DFT results

## SiC (P6_3mc, #186), interstitial He at the core of the basal 90° Shockley partial dislocation with Si core atoms, 4H polytype, Burgers vector 1/3⟨1-100⟩, line along ⟨11-20⟩, glide plane (0001), core structure: glide set, with the double-period reconstruction, one defect per 12.3 Å of line
r²SCAN results
shortest interatomic distance from He in the bulk crystal (charge state 0): 2.01 Å
Löwdin partial charge of He in the bulk for the 0 charge state: 0.11 e
V_rel in bulk (charge state 0): 3.5 Å3